First-principles data

[RPBE ΔSCF on r2SCAN+rVV10 geometries] bare Rh(111), surface Rh atom (bonded to 9 Rh, and to Cl of the adsorbate; level with the adsorbate-free surface's top heavy atom; one of 8 alike) beside reacted PCl3 (split into P (on Rh) and 3 × Cl (on Rh)), coverage 1.01 per nm² (remark: its lab check passed, but had no case like this; other products may be lower): core-level Rh 3d5/2 binding energy (from the Fermi level, calibrated to one measured line) = 306.88 eV, core-level Rh 3d5/2 binding-energy shift (relative to the substrate's own line) = -0.34 eV